[PBE] monoclinic ordered In0.5Ga0.25Al0.25As (010) surface (Cm), 4.2 Å film: EA = 3.59 eV
[LDA] InGaSe2 (P3m1), sheet, 1 layer (remark: doubtful): EA = 4.55 eV
[PBEsol] monoclinic ordered Zr0.5Ti0.5O2 (110) surface (C2/m), 3.7 Å film: EA = 3.57 eV
[PW91] tetragonal ReAgO4 (001) surface (I4_1/a), 14.5 Å film: EA = 4.97 eV
[LDA] monoclinic InS (C2/m), two-dimensional structure, 1 layer: EA = 4.00 eV
[RPBE] trigonal ZnBeSe2 (11-20) surface (P3m1), 5.8 Å film: EA = 2.99 eV
[r2SCAN+rVV10] altaite (PbTe), (001)-oriented surface, 13.1 Å film: EA = 3.44 eV [experimental value: PbTe (Fm-3m): electron affinity = 4.6 eV]
[PBE+D3(BJ)] tetragonal CuCl (P4_2/ncm), two-dimensional structure, 4 layers: EA = 3.52 eV